Simulation summary

* bare Ru(0001), C atom (bonded to 3 H and C) of intact adsorbed HNEtMe, coverage 0.99 per nm²: PBEsol ΔSCF on r²SCAN+rVV10 geometries (remark: its lab check passed, but had no case like this) C 1s BE (vs. E_F, one-point calibration to experiment) 284.57 eV
* a-HfO2 functionalized with OH at 6.7 groups/nm², C atom (bonded to 3 H and C; one of 2 alike) of intact adsorbed HNEt2, adsorption density 0.84 nm⁻²: HSE06 ΔSCF on r²SCAN+rVV10 geometries (remark: its lab check passed, but had no case like this; one small patch, and a learned potential made the glass) C 1s BE (vs. E_vac of the adsorbate-free surface, one-point calibration to experiment) 289.69 eV
* α-cristobalite SiO2(101) with 4.9 single silanols per nm², C atom (in a molecule with no bond to the surface; bonded to 3 H and C; one of 3 alike) of intact adsorbed AsEt3, coverage 0.61 per nm²: PBEsol ΔSCF on r²SCAN+rVV10 geometries (remark: its lab check passed, but had no case like this) C 1s BE (vs. E_vac of the adsorbate-free surface, one-point calibration to experiment) 290.11 eV
* bare W(110), C atom (bonded to 2 H, C and Ga, and to W of the surface; one of 3 alike) of intact adsorbed GaEt3, coverage 0.88 per nm²: PBEsol ΔSCF on r²SCAN+rVV10 geometries (remark: its lab check passed, but had no case like this; at best metastable, as a reacted form is lower) C 1s BE (vs. E_F, one-point calibration to experiment) 283.79 eV
* bare alpha-Al2O3 (0001), C atom (bonded to 3 H and N; one of 4 alike) of intact adsorbed SiH2(NMe2)2, adsorption density 0.73 nm⁻²: HSE06 ΔSCF on r²SCAN+rVV10 geometries (remark: its lab check passed, but had no case like this; partly dissociated, with a bond stretched by over 18%; a bond of the surface opens) C 1s BE (vs. E_vac of the adsorbate-free surface, one-point calibration to experiment) 290.76 eV
* (0001)-oriented β-Si3N4 with surface concentrations of 6.0 × 10¹⁴ OH/cm² and 6.0 × 10¹⁴ NH/cm², C atom (in C12H33N4Zr; bonded to 3 H and C; C-C 1.53 Å; one of 3 alike) of reacted Zr(NEtMe)4 (turned into C12H33N4Zr (with H from the slab, on O)), adsorption density 0.67 nm⁻²: PBEsol ΔSCF on r²SCAN+rVV10 geometries (remark: its lab check passed, but had no case like this; the surface is metastable, as it has a lower form; other products may be lower) C 1s BE (vs. E_vac of the adsorbate-free surface, one-point calibration to experiment) 290.03 eV
* clean MgO(100), C atom (in C4F5; bonded to 2 C and F; C-C 1.37 to 1.40 Å, C-F 1.42 Å) of reacted hexafluorobutadiene (split into C4F5 (on Mg and O) and F (on Mg)), adsorption density 0.71 nm⁻²: PBEsol ΔSCF on r²SCAN+rVV10 geometries (remark: its lab check passed, but had no case like this; other products may be lower) C 1s BE (vs. E_vac of the adsorbate-free surface, one-point calibration to experiment) 290.91 eV
* hydroxylated wurtzite ZnO(0001) with a bridging OH density of 5.6 × 10¹⁴ cm⁻², C atom (in C7H19N2Sn; bonded to H, 2 C and Sn) of the adsorbed product of the step O-H* + Sn(iPr)(NMe2)3 → O-Sn(iPr)(NMe2)2* + HNMe2, adsorption density 0.92 nm⁻²: r²SCAN ΔSCF on r²SCAN+rVV10 geometries (remark: its lab check passed, but had no case like this; the slab has an unscreened polarization field; the slab's own field lowers the top's lines by roughly 0.2 eV against the substrate's; the product may have lower forms) C 1s BE (vs. E_vac of the adsorbate-free surface, one-point calibration to experiment) 288.14 eV
* bare Pd(111) slab, C atom (in C2H6Al; bonded to 3 H and Al, and to Pd of the surface) of the adsorbed product of the step AlMe3 → AlMe2* + Me*, adsorption density 0.95 nm⁻²: r²SCAN ΔSCF on r²SCAN+rVV10 geometries (remark: its lab check passed, but had no case like this; the product may have lower forms) C 1s BE (vs. E_F, one-point calibration to experiment) 283.39 eV
* (0001)-oriented hexagonal La2O3 with a hydroxylated surface carrying 10.0 OH sites per nm², C atom (bonded to H, O and 2 C) of intact adsorbed iPrOH, adsorption density 0.83 nm⁻²: PBEsol ΔSCF on r²SCAN+rVV10 geometries (remark: its lab check passed, but had no case like this; one of several forms of this termination; the surface is metastable, as it has a lower form; a little less sure, as it converged slowly) C 1s BE (vs. E_vac of the adsorbate-free surface, one-point calibration to experiment) 290.80 eV
* OH/H-terminated Ge(100)-(2×1) (one of each per dimer, all OH on the same side of the dimer row), C atom (in C4H10AlO; bonded to H, O and 2 C) of the adsorbed product of the step O-H* + AlMe2(OiPr) → O-AlMe(OiPr)* + CH4, adsorption density 0.78 nm⁻²: PBEsol ΔSCF on r²SCAN+rVV10 geometries (remark: its lab check passed, but had no case like this; the product may have lower forms) C 1s BE (vs. E_vac of the adsorbate-free surface, one-point calibration to experiment) 290.63 eV
* bare Si0.5Ge0.5(100) slab with surface dimers buckled in a p(2 × 2) pattern, C atom (bonded to 3 H and C; one of 2 alike) of intact adsorbed acetylacetone (enol), adsorption density 0.82 nm⁻²: HSE06 ΔSCF on r²SCAN+rVV10 geometries (remark: one random arrangement of the alloy) C 1s BE (vs. E_vac of the adsorbate-free surface, one-point calibration to experiment) 289.59 eV
* bare Ir(111) slab, C atom (bonded to O and 2 C, and to Ir of the surface; C-O 1.40 Å, C-C 1.44 to 1.50 Å, C-surface Ir 2.19 Å) of intact adsorbed Ir(acac)3, adsorption density 0.63 nm⁻²: r²SCAN ΔSCF on r²SCAN+rVV10 geometries (remark: its lab check passed, but had no case like this) C 1s BE (vs. E_F, one-point calibration to experiment) 285.72 eV
* hydroxylated anatase TiO2(001) surface (4.7 terminal OH/nm²), C atom (in C4H10AlO; bonded to 3 H and Al) of the adsorbed product of the step O-H* + AlMe2(OiPr) → O-AlMe(OiPr)* + CH4, adsorption density 0.78 nm⁻²: HSE06 ΔSCF on r²SCAN+rVV10 geometries (remark: its lab check passed, but had no case like this; the real surface's full reconstruction is left out; the product may have lower forms) C 1s BE (vs. E_vac of the adsorbate-free surface, one-point calibration to experiment) 288.67 eV
* clean RuAl(110), C atom (bonded to 2 H and C, and to Ru of the surface) of intact adsorbed (2,4-dimethylpentadienyl)(ethylcyclopentadienyl)ruthenium, adsorption density 1.00 nm⁻²: PBEsol ΔSCF on r²SCAN+rVV10 geometries (remark: its lab check passed, but had no case like this; partly dissociated, with a bond stretched by over 18%) C 1s BE (vs. E_F, one-point calibration to experiment) 283.98 eV
* OH/H-terminated Si(100)-(2×1) (one of each per dimer, all OH on the same side of the dimer row), C atom (in a molecule with no bond to the surface; bonded to 3 H and O) of intact adsorbed SiMe3(OMe), adsorption density 0.85 nm⁻²: HSE06 ΔSCF on r²SCAN+rVV10 geometries (remark: its lab check passed, but had no case like this; the surface is metastable, as it has a lower form) C 1s BE (vs. E_vac of the adsorbate-free surface, one-point calibration to experiment) 291.86 eV